When an F atom (bonded to Ir of the surface; one of 2 alike) of reacted SF4 (split into F2OS (with O from the slab, on Ir) and 2 × F (on Ir)) on O-covered Ir(111) (0.25 ML, fcc sites, 2×2) (surface concentration Γ = 0.98 nm⁻²) is calculated with r2SCAN ΔSCF on r2SCAN+rVV10 geometries (remark: its lab check passed, but had no case like this; other products may be lower), the F 1s binding energy (referenced to the Fermi level, calibrated to one measured line) is 681.84 eV. When the Si_In–N_O center in bixbyite In2O3 (Ia-3) (charge +3, spin 1/2, on the In site with 6 O at a mean 2.19 Å, about C1 symmetry, nucleus: N with 1 O at 1.36 Å and 1 Si at 1.79 Å, part of the defect and with the most spin) is calculated with hybrid DFT (HSE06), the ¹⁴N Fermi contact hyperfine constant is 32.6 MHz, the ¹⁴N anisotropic hyperfine constant b (A∥ = a + 2b) is 37.3 MHz, the e²Qq/h (¹⁴N) is -5.18 MHz, the EFG asymmetry parameter η is 0.72, the net spin within the atom's Voronoi cell is 0.720 electrons and the Ns↑ − Ns↓ in the atom's PAW sphere is 0.020 electrons. When a C atom (bonded to 3 H and Si; one of 4 alike) of intact adsorbed SiMe3(NHSiMe3) on clean C54 TiSi2(001) surface (surface concentration Γ = 0.64 nm⁻²) is calculated with RPBE ΔSCF on r2SCAN+rVV10 geometries (remark: not checked against measurements; the thin slab distorts; the surface is metastable, as it has a lower form; a bond of the surface opens; the hole is probably overscreened in this small cell), the core-level C 1s binding-energy shift (relative to C bonded to 3 H and Si in gaseous SiMe3(NHSiMe3), after adding the adsorbate-free surface's work function) is -0.84 eV. We ran DFT (r2SCAN) on wurtzite GaN with B on 16.7% of the cation sites ((0001) film at +2% biaxial strain, one quasi-random Ga40B8N48 cell, single domain) (remark: not checked against measurements) and found that its C11 is 345 GPa, its C12 is 105 GPa, its C13 is 95 GPa, its C33 is 404 GPa and its C44 is 111 GPa. When an In atom (neighbours O at 2.13, 2.13, 2.14 and 2.22 Å; H at 1.75 Å; nearest metal In at 3.31 Å; 1.75 Å from the defect) at interstitial H (charge -1; as H on metal; nearest metals In at 1.8 Å, Ga at 2.7 Å, In at 2.9 Å, Ga at 3.3 Å and Ga at 3.7 Å) in amorphous phase of In-Ga-Zn-O with 2:2:1 cation stoichiometry is calculated with DFT (r2SCAN) (remark: such values missed their lab check, which had only other elements; a learned potential made the glass; usually not the lowest form at this charge; includes a lasting rearrangement of the glass), the quadrupole coupling constant C_Q of ¹¹⁵In is -300 MHz and the EFG asymmetry parameter η is 0.69. We ran r2SCAN+rVV10 on the polar Pca2₁ phase of HfO2 with 3.12 cat.% Ba and compensating vacancies on 1.56% of O sites ((001) epitaxial film, biaxial strain of -1%, alloy modelled by one Hf31BaO63 SQS, spatially uniform switching via a tetragonal structure) and found that its volume per cation at the transition state is 33.02 Å3 and its theoretical VBM–CBM gap (at the transition state) is 4.5 eV. We ran harmonic transition-state theory on r2SCAN+rVV10//rev-vdW-DF2 on the reaction cyclo[CH2CH2CH2CH2CH2CH2CH2CH]* → cyclo[CH2CH2CH2CH2CH2CH2CHCH]* + H* on Si-terminated IrSi(011) (axes b < a < c) (remark: the same calculation in rev-vdW-DF2 missed its lab check on barriers) and found that its log10(k1/s⁻¹), forward step, T = 200 °C is 4.1, its log10(k1/s⁻¹), forward step, T = 300 °C is 5.7, its log10(k1/s⁻¹), forward step, T = 400 °C is 6.8 and its log10 of the reverse rate coefficient in s⁻¹ per surface site at 300 °C, for unit coverages of the reacting species is 5.7. We ran DFT (r2SCAN) on the hcp Ru(0001) / Si-terminated fluorite CoSi2(111) junction (listed from the bottom up, matched at 16:9 surface cells, strained by up to 2.1%, close-packed rows parallel) (remark: an idealized interface) and found that its Bader charge per area on the lower Ru (positive = electron loss) is -2.4 e/nm² and its net Bader charge per unit area on the top CoSi2 is 2.4 e/nm². We ran hybrid DFT (HSE06) on Cl_O in amorphous In-Ga oxide (In:Ga = 3:1) (O site, pre-defect bonds 1.84/1.88 Å to Ga and 2.18 Å to In, EF = EC, vs. ½Cl2 and ½O2) (remark: a learned potential made the glass; not checked against measurements; one site in one model; the ion has left its site, so it's more like an interstitial near a neutral vacancy) and found that its formation energy in charge state -1 is 3.73 eV. When Ge-doped polar orthorhombic ZrO2 (Pca2₁) with Ge on 6.25% of cation sites (+1% biaxial strain relative to the polar phase's (111) plane, lowest-energy orientation for this phase, one Zr30Ge2O64 SQS cell) is calculated with r2SCAN+rVV10, the mean Ge charge state from Bader partitioning, positive for electron loss is 2.52 e, the mean Zr charge state from Bader partitioning, positive for electron loss is 2.69 e and the mean O charge state from Bader partitioning, positive for electron loss is -1.34 e. When the protonolysis reaction NbCl5 + HN(CH3)2 → Nb(N(CH3)2)Cl4 + HCl in the gas phase is calculated with transition-state theory with Eckart tunneling on r2SCAN-D4//ωB97X-D3(BJ) (remark: the same calculation in ωB97M-V missed its lab check on rates), the log₁₀ of the rate coefficient in cm³ molecule⁻¹ s⁻¹ at 100 °C in the high-pressure limit is -18.6, the log₁₀ of the rate coefficient in cm³ molecule⁻¹ s⁻¹ at 200 °C in the high-pressure limit is -17.7, the log₁₀ of the rate coefficient in cm³ molecule⁻¹ s⁻¹ at 300 °C in the high-pressure limit is -17.0 and the log₁₀ of the rate coefficient in cm³ molecule⁻¹ s⁻¹ at 400 °C in the high-pressure limit is -16.5. When [Ru(NH2OH)2(H2O)4]³⁺ in aqueous solution (octahedral, doublet, ligand bound by 1 O on N and 1 amine N, protonated at O on N and amine N; ligand, in any protonation state: hydroxylamine) is calculated with B3LYP-D4/C-PCM with no outer waters, the bond length from Ru to the ligand's O on N is 1.937 Å, the length of the bond between Ru and the amine N of the ligand is 2.066 Å, the d_min(Ru–OH2) is 2.078 Å and the maximum Ru–O distance to coordinated water is 2.102 Å.